DFT results

| Compound | Space group | System | Functional | Remark | Result |
|---|---|---|---|---|---|
| bare monoclinic HfO2(-111) | - | C atom (bonded to 2 O and C, and to O of the surface) of intact adsorbed EtCOOH, coverage 0.76 per nm² | PBEsol ΔSCF on r2SCAN+rVV10 geometries | not checked against measurements; at best metastable, as a reacted form is lower; a bond of the surface opens | ΔBE C 1s (ref. C bonded to 2 O and C in gas-phase EtCOOH) -0.66 eV |
| ordered Hf₀.₅Zr₀.₅O₂ | Pc, No. 7 | sulfur atom occupying an oxygen lattice site (S_O), polar orthorhombic phase, Hf and Zr in alternate (001) planes, charge -1, spin 1/2, on the O site with 1 Hf and 2 Zr at a mean 2.11 Å, about C1 symmetry, nucleus: O with 2 Zr at 2.01 to 2.28 Å and 1 Hf at 2.07 Å, 2.28 Å from the atom with the most spin | hybrid DFT (HSE06) | - | isotropic ¹⁷O hyperfine constant A_iso -4.69 MHz; A_dip(¹⁷O) (A∥ = A_iso + 2A_dip) -2.24 MHz; C_Q(¹⁷O) 2.23 MHz; nuclear quadrupole coupling asymmetry η 0.30; Voronoi atomic spin population ρ 0.049 electrons; local p-channel spin population (PAW-sphere projection) 0.003 electrons |
| gas-phase conversion of ZrCl₄ to Zr(PH₂)Cl₃ via protonolysis by PH₃ with release of HCl | - | - | transition-state theory with Eckart tunneling on ωB97M-V//ωB97X-D3(BJ) | this method missed its lab check on rates | log10 of the high-pressure-limit rate constant (cm³ molecule⁻¹ s⁻¹) at 100 °C -33.9; log10 of the high-pressure-limit rate constant (cm³ molecule⁻¹ s⁻¹) at 200 °C -29.3; log10 of the high-pressure-limit rate constant (cm³ molecule⁻¹ s⁻¹) at 300 °C -26.3; log10 of the high-pressure-limit rate constant (cm³ molecule⁻¹ s⁻¹) at 400 °C -24.2 |
| wurtzite GaN | P63mc | interstitial Rh, charge 0, spin 1/2, about C1 symmetry, nucleus: Ga with 4 N at 1.89 to 2.12 Å and 1 Rh at 2.30 Å, 2.3 Å from the atom with the most spin | DD-PBE0 on HSE06 geometries | the isotropic part lacks core polarization | isotropic hf interaction constant a of ⁶⁹Ga -64.3 MHz; ⁶⁹Ga anisotropic hyperfine parameter b (A∥ = a + 2b) 4.91 MHz |
| the reaction Si3H8* → SiH3SiH2* + SiH3* on Si-terminated MnP-type RhSi(011) (axes b < a < c) precovered with 4.4 PF3 per nm² | - | 1.58 nm² cell | harmonic transition-state theory on optB88-vdW//rev-vdW-DF2 | the same calculation in rev-vdW-DF2 missed its lab check on clean surfaces' barriers; only an estimate, as no saddle converged | log10 of the reactive sticking probability at 300 °C, assuming no blocking by the layer -7.2 |
| reaction Cu(acac)2(g) + 2 AlH3(N(CH3)3)(g) → Cu(s) + 2 AlH2(acac)(g) + 2 N(CH3)3(g) + H2(g) | - | acac: acetylacetonate | RPBE//rev-vdW-DF2 | this method missed its lab check, putting depositions too far uphill | electronic energy change of the reaction, ΔE -3.46 eV; Gibbs reaction energy at 200 °C, all gases at 1 bar each -4.88 eV; Gibbs reaction energy at 300 °C, all gases at 1 bar each -5.15 eV; Gibbs reaction energy at 400 °C, all gases at 1 bar each -5.42 eV |
| a-In–Ga–Zn–O with cation ratio In:Ga:Zn = 2:1:1 | - | In atom (neighbours O at 2.05, 2.16, 2.22 and 2.44 Å; nearest metal In at 3.11 Å; 1.83 Å from the defect) with the most spin in its sphere at an O vacancy with one H 2.4 Å away (charge 0; as H on metal; the missing O was bonded to 1 In and 2 Ga; the metals nearest to the vacant site are In at 1.8 Å, In at 2.4 Å, Ga at 2.6 Å, Zn at 3.0 Å and Ga at 3.5 Å) | DFT (r2SCAN) | a learned potential made the glass; this form is never the stable one in HSE06 | s-orbital spin population in the atom's PAW sphere 0.176 electrons; l = 1 projected spin population in the atom's PAW augmentation sphere 0.101 electrons; n_d↑ − n_d↓ in the atom's PAW sphere -0.002 electrons |
| a-GaZnO (Ga:Zn = 5:1) | - | hydroxyl's O at interstitial H (charge +1) | r2SCAN with half a core hole | such values missed their lab check; a learned potential made the glass; some sites include a lasting rearrangement of the glass | spectral centroid E_c of the O K-edge absorption over 528–548 eV at 1 eV broadening, calibrated using the measured ZnO peak and averaged over the 3 sites with 2 Ga + 1 Zn coordination 540.19 eV; spectral centroid E_c of the O K-edge absorption over 528–548 eV at 1 eV broadening, calibrated using the measured ZnO peak and averaged over the 4 sites with 1 Ga + 1 Zn coordination 540.28 eV; mean change in the oxygen K-edge X-ray absorption onset energy of the same atom on introducing the defect (33 sites) 1.92 eV; shift of the O K-edge absorption threshold with respect to the same atom in the absence of the defect, minimum across 33 sites 0.90 eV; shift in the O K-edge onset energy relative to the same atom in the defect-free structure, highest value among 33 sites 3.08 eV; 1σ dispersion of the change in onset position of the oxygen K absorption edge over 33 sites 0.49 eV |
| sulfur atom adsorbed on the (111) surface of palladium | - | 1.7 S atoms/nm², most stable site | rev-vdW-DF2 | - | lowest of three vibrational eigenfrequencies with only the S atom free to move 240 cm-1; intermediate frequency among the three frozen-host vibrational modes of the sulfur atom 242 cm-1; highest of the three vibrational frequencies of S (host atoms fixed) 326 cm-1 |
| bare amorphous InGaZnO4 | - | band of the Ga-C stretch of CH3 bonded to Ga (one mode per cell) at the reacting site after the step AlMe2* → AlMe* + Me* (earlier: AlMe3 monomer dissociates at its bond to Me), 1.2 nm² cell | DFT (PBEsol) | not checked against measurements; one small patch, and a learned potential made the glass; the product may have lower forms | infrared intensity per cell for polarization perpendicular to the surface 4.7 km/mol |
| cristobalite-like GeSe₂ | I-42d, No. 122 | silver atom occupying a germanium lattice site (Ag_Ge) | DD-RSH-CAM | this charge state isn't settled | d_min(Ag–Se), q = -3 2.64 Å; magnitude of the Ag displacement from its lattice site for defect charge -3 0.02 Å |
| a-In–Ga–Zn–O with cation ratio In:Ga:Zn = 3:1:1 | - | O atom (bonded to 3 In and 1 Ga at 2.08 to 2.28 Å), defect-free, quenched sample 5 | DFT (r2SCAN) | such values missed their lab check; a learned potential made the glass | ¹⁷O QCC (C_Q) 2.00 MHz; asymmetry parameter of the nuclear quadrupole interaction 0.60 |
| 2H-AlN | - | scandium atom occupying an aluminum lattice site complexed with an yttrium atom occupying an aluminum lattice site (Sc_Al–Y_Al), charge -1, spin 1/2, about C1 symmetry, nucleus: Al with 4 N at 1.85 to 1.90 Å, 5.4 Å from the atom with the most spin | PBEsol on HSE06 geometries | - | ²⁷Al C_Q -2.54 MHz; Voronoi atomic spin population ρ 0.005 electrons |
| hydroxylated wurtzite ZnO(0001), with 5.6 bridging OH per nm² | - | reaction O-H* + InCp → O-In* + CpH (first ligand exchange), 1.08 nm² cell | r2SCAN+rVV10 | the polar slab has an unscreened field | zero-point vibrational energy (ZPVE) correction to the barrier height, measured from the adsorbed state -0.07 eV; ZPE correction to the transition state energy, referenced to the separated reactants -0.04 eV; change in the reaction energy on including ZPE, for separated reactants going to separated products -0.01 eV |
| Rh(cyclo[C(CH₂)CHCHCHCH])/Rh(100) | - | - | r2SCAN+rVV10//rev-vdW-DF2 | the same calculation in rev-vdW-DF2 missed its lab check; an adsorbate's ring lies on the surface, and has nearly left its metal | formation energy (reference species: Rh(s), CH₄(g), H₂(g)) 5.14 eV |
| a-InGaO (In:Ga = 2:1) | - | O atom (bonded to 4 In; 2.93 Å from the defect) at interstitial H (charge +1; as a hydroxyl; nearest metals In at 2.6 Å, Ga at 2.6 Å, In at 2.7 Å, In at 2.8 Å and In at 3.5 Å) | DFT (r2SCAN) | such values missed their lab check; a learned potential made the glass | ¹⁷O QCC (C_Q) -1.96 MHz; asymmetry parameter of the nuclear quadrupole interaction 0.78 |
| Ni3Si | Pm-3m | Os migration by the interstitial mechanism | DFT (r2SCAN) | - | Bader charge on Os at the saddle point -1.17 e; magnetic moment of Os at the transition state 0 μ_B; saddle-point relaxation volume 27.8 Å3; shortest Os-Ni interatomic distance at the saddle point 2.21 Å; shortest Os-Si interatomic distance at the saddle point 2.26 Å |
| initially bare α-Al2O3(1-102), after adsorbing 6.6 HF per nm² | - | 1.22 nm² cell | r2SCAN+rVV10 | from a provisional projection | mean ICOHP of the intact O–Al back bonds before modification, for surface O bonded to 1 H of the added atoms -5.51 eV; mean ICOHP per intact O–Al back bond in the modified surface, surface O carrying 1 added H -4.05 eV |
| amorphous In-Ga-Zn oxide (In:Ga:Zn = 3:2:1) | - | In atom (bonded to 5 O; to 6 O without the defect; 2.61 Å from the defect) at an O vacancy holding one H (charge -1; as H on metal; the missing O was bonded to 2 In, 1 Ga and 1 Zn; nearest metals Zn at 1.8 Å, Ga at 2.0 Å, In at 2.2 Å, In at 2.6 Å and In at 3.3 Å) | HSE06 on r2SCAN geometries | such values missed their lab check, which had only other elements; a learned potential made the glass; it may ionize in a larger cell; metals trap two of the electrons, and in HSE06 such forms are almost never as stable as charge +1; includes a lasting rearrangement of the glass | ¹¹⁵In quadrupolar coupling constant C_Q 265 MHz |
| F-43m InP containing 6.1×10²⁰ cm⁻³ of Sb_P defects (3.12% of P sites) | - | periodic array of neutral dopants, at the undoped r2SCAN+rVV10 lattice, no spin-orbit coupling | DFT (r2SCAN) | not checked against measurements | CB group velocity divided by that of the pristine host, corrected for supercell folding and taken at the level one electron per impurity atom would reach 1.01; Bloch character of the unfolded conduction band at the filling level for one electron per dopant atom 97 %; Sb contribution to the conduction band at the energy reached by filling it with one electron per dopant 0.9 %; pre-doping CB weight on the replaced atom at E_F for 1 e⁻ per dopant 1.2 % |
| wz-AlN:Ca,Si with 16.7% Ca and 16.7% Si as percentages of all cation sites | - | (0001) film at +1% biaxial strain, one quasi-random Al32Ca8Si8N48 cell, uniform polarization reversal through the layered hexagonal structure | DFT (PBEsol) | not checked against measurements | ferroelectric switching barrier 377.4 meV per formula unit; energy of the switched state relative to the initial state, with the dopant sites unchanged -6.7 meV per formula unit; spontaneous polarisation along c, taken as half the switched charge 122.1 μC/cm2 |
| orthorhombic YCoSi₂ | Cmcm, No. 63 | - | DFT (r2SCAN) | not checked against measurements | total EPC strength λ 0.473; transport electron-phonon coupling constant λ_tr along a 0.481; electron–phonon transport coupling parameter λ_tr for current along b 0.524; transport electron-phonon coupling constant λ_tr along c 0.478; ω_log 19.2 meV |
| a-GaZnO (Ga:Zn = 2:1) | - | Zn atom (neighbours O at 2.01, 2.02 and 2.26 Å; H at 1.66 Å; nearest metal Ga at 2.85 Å; 1.66 Å from the defect) at an O vacancy holding one H (charge 0; as H on metal; the missing O was bonded to 2 Ga and 2 Zn; nearest metals Zn at 1.9 Å, Ga at 2.0 Å, Zn at 2.4 Å, Ga at 2.4 Å and Zn at 3.4 Å) | LAK on r2SCAN geometries | not checked against measurements; a learned potential made the glass; it may ionize in a larger cell; the isotropic part lacks core polarization; this form is never the stable one in HSE06 | isotropic part of the ⁶⁷Zn hyperfine interaction 24.7 MHz; smallest-magnitude principal value of the ⁶⁷Zn hyperfine tensor 18.3 MHz; ⁶⁷Zn hyperfine coupling A_yy (intermediate-magnitude principal value) 20.1 MHz; principal ⁶⁷Zn HFCC (largest in magnitude) 35.5 MHz |
| MoOCl₄* dissociation into MoOCl₃* and Cl* on Si-terminated Mo₃Si(110) with 14.8 preadsorbed H atoms per nm² | - | 1.35 nm² cell | r2SCAN+rVV10//rev-vdW-DF2 | the same calculation in rev-vdW-DF2 missed its lab check on clean surfaces' barriers; the layer rearranges into a higher form than its reference, and a lower one may exist; it may split as it lands; the saddle has no imaginary mode on a rigid slab | activation energy (E_a) relative to the adsorbed reactant state 0.14 eV |